formula	space group	system	method	remark	result
AlN	-	Zr_Al-S_N associate, global-minimum configuration found for each charge state	HSE06	a charge isn't stable at this strain; not checked against measurements	CTL (0/-1) referenced to the valence band edge, cell volume changed hydrostatically by +1.5% 5.521 eV; defect level E(0/-1) − E_v, (001) biaxial strain of +2% 5.430 eV
HfO2	#29	Sc_Hf-F_O associate, charge +1, spin 1/2, on the O site with 3 Hf at a mean 2.10 Å, about C1 symmetry, nucleus: F with 1 Sc at 2.15 Å, 2 Hf at 2.24 to 2.26 Å and 1 O at 2.47 Å, part of the defect, 2.96 Å from the atom with the most spin	PBEsol on HSE06 geometries	a lower, rearranged state exists; the electron may be partly the host's own; in a test radical the isotropic part was over 25% off the all-electron value	isotropic part of the fluorine-19 hyperfine coupling -0.64 MHz; ¹⁹F dipolar hyperfine coupling T (A∥ = A_iso + 2T) 1.51 MHz
CdTe	F-43m	interstitial H at the Cd core of the 30° Shockley partial, Burgers vector 1/6⟨112⟩, line along ⟨110⟩, glide plane (111), core structure: glide set, unreconstructed, one defect per 18.5 Å of line	dielectric-dependent r²SCAN hybrid on r²SCAN geometries	the same calculation in r2SCAN missed its lab check in Si; includes the potential of a charged line, which depends on the cell	binding energy to the dislocation (positive = attractive) for a mid-gap Fermi level, charge state -1 at the core and +1 in the bulk 0.78 eV
α-cristobalite SiO2(101) with a single-silanol density of 4.9 nm⁻²	-	reaction O-SnMe3* + NH3 → O-SnMe2(NH2)* + CH4 (co-reactant's ligand exchange; following O-H* + SnMe4 → O-SnMe3* + CH4; the grafted Sn is bonded to one O of the surface), periodic cell with a 1.63 nm² cross section	HSE06-D3(BJ)//r²SCAN+rVV10 with a CCSD(T) cluster correction	not checked against measurements	initial-state adsorption energy ΔE_ads (negative if energetically favourable) -0.60 eV; overall reaction energy ΔE (isolated reactants → isolated products) -0.51 eV; reaction energy from isolated reactants to adsorbed products (before desorption) -0.65 eV; gaseous product desorption energy 0.13 eV